Calculated properties

1. PbI<sub>2</sub> (lead diiodide), 2D slab, biaxial in-plane strain ε = -1%: DFT (PBEsol) mean distance to the nearest neighbour 3.208 Å, height between the outermost atoms 3.775 Å, shortest distance from Pb to its first shell of neighbours 3.208 Å, longest distance from Pb to its first shell of neighbours 3.208 Å
2. NbWTi2O8 (Imm2), +2% uniaxial strain along [010], other dimensions held: DFT (PBE) mean distance to the nearest neighbour 1.995 Å, shortest distance from Ti to its first shell of neighbours 1.981 Å, longest distance from Ti to its first shell of neighbours 2.084 Å
3. ordered BaZr<sub>0.5</sub>Hf<sub>0.5</sub>O<sub>3</sub> (P4/mmm), in the Ba<sub>2</sub>ZrTiO<sub>6</sub> lattice: DFT (PBE) mean distance to the nearest neighbour 2.233 Å, mean distance from the Hf site to its 6 nearest neighbours 2.063 Å
4. niobium vanadium carbide (Nb<sub>3</sub>VC<sub>2</sub>) (P3m1), +2.4% shear, axes [0001] and [11-20]: DFT (PBE) mean distance to the nearest neighbour 2.145 Å, shortest distance from V to its first shell of neighbours 2.069 Å, longest distance from V to its first shell of neighbours 2.079 Å
5. potassium zinc selenide (K<sub>6</sub>ZnSe<sub>4</sub>) (P6<sub>3</sub>mc), +1.5% (0001) biaxial strain, out-of-plane dimension fixed: r2SCAN meta-GGA mean distance to the nearest neighbour 2.961 Å, shortest distance from Se to its first shell of neighbours 2.542 Å, longest distance from Se to its first shell of neighbours 2.552 Å
6. monoclinic TiO (C2/m), -3% biaxial strain in the (001) plane, other dimensions held: DFT (PBE) mean distance to the nearest neighbour 2.007 Å, shortest distance from O to its first shell of neighbours 1.990 Å, longest distance from O to its first shell of neighbours 2.142 Å
7. CdZnSSe (P3m1), +1.12% shear strain between [0001] and [11-20]: DFT (PBE) mean distance to the nearest neighbour 2.486 Å, shortest distance from Se to its first shell of neighbours 2.477 Å, longest distance from Se to its first shell of neighbours 2.620 Å
8. Al6Te7 (P21/m), on the lattice of Al6Se7: DFT (PBEsol) mean distance to the nearest neighbour 2.630 Å, mean distance from the Te site to its first shell of neighbours 2.670 Å